{"compound": "SnAg2Rb2Te4", "space_group": "Ibam", "method": "TASK", "calculated difference between the minimum direct gap and the fundamental gap with the TASK functional [eV]": 0.00}